compound & symmetry & case & theory & remark & result \\
\hline
monoclinic Cu2Cr3TaS8 & P2/m & Co(Cu) center, 1 out of 4 & DFT-HSE06 & not the ground state & substitutional energy -0.59 eV \\
Cr3C2 & R-3c & (0001) surface, 6.8 Å film & DFT (LDA) & - & electron affinity χ 5.99 eV \\